Computed values

We ran GAM on La4Y4SnGe3O2 (Amm2) and found that its density of electronic states g(E) within roughly 0.4 eV on either side of the Fermi level is 0.987 states/eV per atom.
We ran MS-B86bl on HfZr5B3N2 (Cm) (remark: doubtful: it includes the strain energy of another functional's geometry) and found that its ΔH_mix relative to Zr6B3N2 (C2/m) and Hf6B3N2 (C2/m) is 0.335 meV atom⁻¹.
We ran r2SCAN meta-GGA on a (001)-oriented surface of MgPd2As (Pnma) (8.4 Å film) and found that its density of electronic states g(E) within roughly 0.2 eV on either side of the Fermi level is 0.459 states/eV per atom.
We ran GGA-PBEsol on a (11-20) surface slab of NiSnBi (about 8 Å thick (on the ordered crystal's own axes), with Pb for the outermost Sn) and found that its workfunction is 4.18 eV.
We ran rev-vdW-DF2 on W substituting for Cu in L10 AuCu (P4/mmm) (1 in 16) and found that its density of electronic states g(E) within roughly 0.4 eV on either side of the Fermi level is 0.374 states/eV per atom.
We ran GGA-PBEsol on Ca substituting for La in La4Si3 (I-43d) (3.12% Ca) and found that its density of electronic states g(E) within roughly 0.4 eV on either side of the Fermi level is 0.700 states/eV per atom.
We ran BEEF-vdW on the point defect Y_Zn^0 (site 4 of 4) in YSc3Zn8 (P3m1) (36-atom cell) and found that its density of electronic states g(E) within roughly 0.4 eV on either side of the Fermi level is 0.837 states/eV per atom.
When the (010) surface of Y6PtZn5 (Cmmm) (22.3 Å film) is calculated with GGA-PBEsol, the density of electronic states g(E) within roughly 0.2 eV on either side of the Fermi level is 0.807 states/eV per atom.
When KCdSbCl6 (P312) is calculated with GGA-PBEsol, the computed E_g is 3.37 eV.
We ran BLYP on the (110) surface of ScZrZn2 (P4/mmm) (4.6 Å film) and found that its specific surface energy is 1.30 J/m².
When the point defect V_Hf^0 (next to 3 Se and 3 Te) in a sheet of HfSeTe (27-atom cell) is calculated with GGA-PBEsol (remark: doubtful), the workfunction is 5.28 eV.
We ran HSE06 hybrid DFT on a (100)-oriented surface of CdZn4S5 (Imm2) (3.8 Å film) and found that its valence band maximum below the vacuum level is 6.79 eV.